crystal, symmetry, system, theory, remark, result
reaction Si2H6* → 2 SiH3* on Si-terminated IrSi(011) (axes b < a < c) precovered with 7.6 Si per nm², -, slab cell with a surface area of 1.57 nm², optB88-vdW//rev-vdW-DF2, the same calculation in rev-vdW-DF2 missed its lab check on clean surfaces' barriers, "transition-state energy relative to the adsorbed reactant 0.81 eV; reverse Ea relative to isolated adsorbed products 1.87 eV; transition-state level on the energy profile, with the gas-phase reactant as zero 0.30 eV"
amorphous In-Ga-O with In:Ga = 2:1, -, "Ga atom (bonded to 5 O; 3.08 Å from the defect) at an O vacancy (charge +2; the missing O was bonded to 3 Ga; nearest metals Ga at 2.2 Å, Ga at 2.5 Å, Ga at 2.6 Å, Ga at 2.8 Å and Ga at 3.1 Å)", HSE06 on r²SCAN geometries, "such values missed their lab check; a learned potential made the glass; the structure isn't a minimum in HSE06; the sign means little, as η is near 1", ⁷¹Ga quadrupole coupling C_Q (eQV_zz/h) -23.0 MHz
GaN, -, "iron–phosphorus complex (Fe_Ga–P_N), charge 0, spin 5/2, about C3v symmetry, nucleus: Ga with 4 N at 1.93 to 1.96 Å, 2.94 Å from the atom with the most spin, mean of 3 alike", r²SCAN on HSE06 geometries, the isotropic part lacks core polarization; in a test radical the isotropic part was over 25% off the all-electron value, isotropic hyperfine parameter a(⁶⁹Ga) 7.07 MHz; axial hyperfine coupling constant b of ⁶⁹Ga (with A∥ = a + 2b) 0.90 MHz
amorphous SnO2 network, -, "reaction Sn-O + CH3OH → Sn-OCH3 + H-O of one molecule with one Sn-O bond, attack at the Sn of one SnO6 unit, 2.11 Å bond taken as typical, leaving O shared by 3 Sn at 104° and 104° to this bond", PBE0-D3(BJ) on r²SCAN+rVV10 geometries, the same calculation in r2SCAN+rVV10 missed its lab check on reaction energies; a learned potential made the glass; other bonds change too; the search is unsure in glasses with a metal; the molecule falls apart with no barrier; includes a lasting rearrangement of the glass, "energy of reaction from the separated gas molecule and glass, negative when energetically favored 3.35 eV"
the gas-phase protolysis TiCl4 + CH3SH → Ti(CH3S)Cl3 + HCl, -, -, transition-state theory with Eckart tunneling on ωB97M-V//ωB97X-D3(BJ), this method missed its lab check on rates, "log10 k at 100 °C (high-pressure limit, k in cm³ molecule⁻¹ s⁻¹) -25.1; log10 k at 200 °C (high-pressure limit, k in cm³ molecule⁻¹ s⁻¹) -22.7; log10 k at 300 °C (high-pressure limit, k in cm³ molecule⁻¹ s⁻¹) -21.1; log10 k at 400 °C (high-pressure limit, k in cm³ molecule⁻¹ s⁻¹) -19.9"
CdTe, -, "indium–hydrogen complex (In_Cd–H_i), charge 0, C3v symmetry, local vibrational mode: the highest of 3, mainly a stretch of In-H", HSE06 at r²SCAN's lattice, -, "ω_harm (64-site cell, 1 k-point) 1609 1/cm"
"hydroxylated bixbyite In2O3(111), with 3.4 bridging OH per nm²", -, "surface In atom (bonded to 5 O; 1.5 Å below the adsorbate-free surface's top heavy atom) beside the adsorbed product of the step O-InMe2* + H2O → O-InMe(OH)* + CH4 (earlier: InMe3 binds at O-H and loses Me as CH4), coverage 0.56 per nm²", r²SCAN ΔSCF on r²SCAN+rVV10 geometries, "its lab check passed, but had no case like this; its calibration, in a metal, may not carry over; the product may have lower forms", "EB(In 3d5/2) (adsorbate-free surface E_vac = 0, calibrated to one experimental line) 448.75 eV"
hexagonal La2O3, -, "nitrogen–nitrogen complex (N_O–N_O), charge +2, spin 1, on the O site with 6 La at a mean 2.73 Å and the O site with 4 La at a mean 2.39 Å, about Cs symmetry, nucleus: O with 4 La at 2.36 to 2.42 Å, 3.15 Å from the atom with the most spin, mean of 2 alike", DD-PBE0 on HSE06 geometries, "the sign means little, as η is near 1", eQV_zz/h at the ¹⁷O nucleus 0.48 MHz
parallel bilayer of CdI2-type ZnCl2 on GaS midway between AbbA BcA and AbbA CaB stacking, -, "stacking listed bottom to top, anions in uppercase, layers strained to a common in-plane lattice constant", r²SCAN+rVV10, not checked against measurements, total-energy difference E_tot − E_tot(AbbA BcA) 11.32 meV per unit cell; d_int (distance between the layers' facing atomic planes) 3.260 angstrom; electrostatic potential of the top vacuum region relative to the bottom one 66.9 mV
"(100) surface of TiN, initially bare, where 1.4 N per nm² are each replaced by 3 F", -, "recoil ejection of TiF2 from the surface, collective kick of the TiF2 unit (shared ligands in) along the surface normal, outward, 4 Ti–N and 4 F–Ti bonds to the surface, Ti at −1.79 Å relative to the highest atom, 0.71 nm² cell, 0 K", PBEsol on r²SCAN geometries, not checked against measurements, frozen-fragment dissociation energy for loss of neutral TiF2 9.70 eV
"SiH3(NMe2) adsorbed on 4H-SiC(000-1), with one H on each top C atom", -, "coverage 1.02 per nm², intact", ωB97M-V//r²SCAN+rVV10, not checked against measurements, adsorption energy (negative if bound) -0.48 eV
the reaction AlH3(N(CH3)3)* → AlH3* + N(CH3)3* on Al-terminated θ-CuAl2(001) precovered with 3.3 (Cp) per nm², -, 1.83 nm² cell, RPBE//rev-vdW-DF2, "the barrier may be far too high, as the path may not begin at the reactant's lowest pose; the saddle has no imaginary mode on a rigid slab; the surface itself rearranges; the layer rearranges into a higher form than its reference, and a lower one may exist; the search may have missed a lower arrangement of the layer; the clean surface's cell may differ in width", "transition-state energy relative to that on the clean surface, both referenced to the gas phase 1.89 eV"
monoclinic ZrO2, P21/c, "C on O's site next to Mg on Zr's site, charge -1, spin 1/2, on the O site with 3 Zr at a mean 2.09 Å, about C1 symmetry, nucleus: C with 1 O at 1.40 Å, 3 Zr at 2.27 to 2.61 Å and 1 Mg at 2.50 Å, part of the defect and with the most spin", r²SCAN on HSE06 geometries, this charge is never the stable one; in a test radical the isotropic part was over 25% off the all-electron value, isotropic ¹³C hyperfine coupling constant 95.4 MHz; anisotropic ¹³C HFC A_aniso (A∥ = A_iso + 2A_aniso) 56.4 MHz
Co_2 on bare Ge(100)-p(2×2) with tilted (buckled) dimers, -, "most stable structure found, including reactions with the surface", DFT (PBEsol), "the same calculation in r2SCAN+rVV10 missed its lab check; an atom lies within the surface; it reacts with the surface, and a lower structure may well be missing", energy per atom relative to the bulk metal 0.26 eV
MoSi2, "I4/mmm, no. 139", "vacancy-mediated migration of iridium, begun from Ir on an Si site and an Si vacancy, lowest pair configuration with Ir relocated to an Mo site", optB86b-vdW on r²SCAN geometries, not checked against measurements; an upper bound; activation energies built on it missed their lab check, migration barrier within the (001) plane 1.18 eV; upper bound on the migration barrier for three-dimensional diffusion 3.30 eV
polar orthorhombic (Pca21) Hf0.25Zr0.75O2 with Ga on 12.5% of the cation sites and compensating vacancies on 3.12% of the O sites, -, "stress-free, one quasi-random Zr21Hf7Ga4O62 cell", DFT-LDA, the polar phase is strongly distorted, "direction-averaged clamped-strain static permittivity 38.2; static dielectric constant for E ∥ a (long axis), clamped cell 20.7; static dielectric constant along b at fixed strain 34.2; static dielectric constant along the polar c axis at fixed strain 59.5"
interstitial H in amorphous In-Ga-Sn-Zn oxide (In:Ga:Sn:Zn = 2:1:1:2), -, mean over samples, HSE06 (relaxed in HSE06) + transition-state theory with r²SCAN prefactors, "a learned potential made the glass; the activation energy is too high, to judge by measurements on In-Ga-Zn oxides", log10 of the defect diffusion coefficient in cm²/s for charge state +1 at 100 °C -18.6; log10 of the defect diffusion coefficient in cm²/s for charge state +1 at 200 °C -14.9; log10 of the defect diffusion coefficient in cm²/s for charge state +1 at 300 °C -12.5; log10 of the defect diffusion coefficient in cm²/s for charge state +1 at 400 °C -10.8
sandwich of m-phase HfO2(010) between tungsten (110) slabs (oxygen content raised by 5.6 atoms per nm²), -, W atom (bonded to 2 O at 1.96 to 2.19 Å and 8 W at 2.71 to 3.31 Å; bonded to the added O; in the electrode's outer plane) at interstitial O (1.3 Å outside the electrode's outer plane) in a stack, r²SCAN ΔSCF, atoms' shifts narrowly missed their lab check; one small model of the interface, "EB(W 4f, with defect) − EB(W 4f, same atom without defect) 0.37 eV"
BN, -, "recoiling N atom, hexagonal BN structure, bonded to 3 B, 192-atom cell at 0 K, at r2SCAN+rVV10's lattice, kicked about 3° off [10-10], 57° from pointing at a bonded neighbour, on a line that passes 0.1 Å from the B atom 2.9 Å ahead, one trajectory after a recoil of 32.6 eV", r²SCAN molecular dynamics, -, PKA displacement magnitude Δr(t = 2.66 fs) 0.55 angstrom; PKA displacement magnitude Δr(t = 3.75 fs) 0.75 angstrom; PKA displacement magnitude Δr(t = 5.5 fs) 1.05 angstrom; PKA displacement magnitude Δr(t = 8.15 fs) 1.41 angstrom; PKA displacement magnitude Δr(t = 11.54 fs) 1.72 angstrom; PKA displacement magnitude Δr(t = 18.65 fs) 1.99 angstrom
"Zn_3 on hydroxylated monoclinic HfO2(-111), terminal OH density 2.3 nm⁻², bridging OH density 2.3 nm⁻²", -, lowest-energy 3D or upright configuration, r²SCAN+rVV10, -, shortest Zn-Zn internuclear distance in the cluster 2.66 angstrom; min. distance to a surface oxygen atom 2.14 angstrom; qB(cluster) 0.15 e; Σm_Hirshfeld over the cluster atoms (spin only) 0.0 Bohr magnetons; adhesion energy from a single-point free-cluster reference at the supported geometry (positive if bound) 1.06 eV
Pt2Si, "I4/mmm, no. 139", "unsupported nanowire of diameter 0.8 nm with its axis along [110], made, modeled as a periodic Pt12Si6 cell of 18 atoms", DFT (r2SCAN), this method missed its lab check on elements' work functions; counted from a Fermi level inside its gap, work function 4.97 eV
lateral Cu transport along the coincidence interface of the (111) face of Rh with the Si-terminated (111) face of 3C-SiC, -, "4:3 heterointerface supercell, azimuthal angle 30°, misfit strain of 0.7% and 0.7% accommodated in SiC", DFT (PBEsol), the same calculation in r2SCAN missed its lab check; an idealized interface, Cu–V pair migration energy along [-101] (Rh sites) 1.56 eV; Cu–V pair migration energy along [1-21] (Rh sites) 1.56 eV
gaseous dmae, -, name: 2-dimethylaminoethoxyl radical, G0W0@ωB97X-D3(BJ)//ωB97X-D3(BJ), not checked against measurements, "ionisation energy of occupied level 19, counted from the highest, degenerate levels grouped 21.0 eV; ionisation energy of occupied level 20, counted from the highest, degenerate levels grouped 23.4 eV; ionisation energy of occupied level 21, counted from the highest, degenerate levels grouped 23.9 eV; ionisation energy of occupied level 22, counted from the highest, degenerate levels grouped 28.9 eV; ionisation energy of occupied level 23, counted from the highest, degenerate levels grouped 29.9 eV; ionisation energy of occupied level 24, counted from the highest, degenerate levels grouped 31.2 eV"
gaseous SiMe(NMe2)3, -, name: tris(dimethylamino)(methyl)silane, G0W0@ωB97X-D3(BJ)//ωB97X-D3(BJ), not checked against measurements, "ionisation energy of occupied level 11, counted from the highest, degenerate levels grouped 20.1 eV; ionisation energy of occupied level 12, counted from the highest, degenerate levels grouped 20.8 eV; ionisation energy of occupied level 13, counted from the highest, degenerate levels grouped 22.2 eV; ionisation energy of occupied level 14, counted from the highest, degenerate levels grouped 22.8 eV; ionisation energy of occupied level 15, counted from the highest, degenerate levels grouped 27.3 eV; ionisation energy of occupied level 16, counted from the highest, degenerate levels grouped 27.8 eV"